Within PBEsol, Si: silicon with 1 C and 4 O added, structure 978f69 is found to have an energy from the start of -2.89 eV.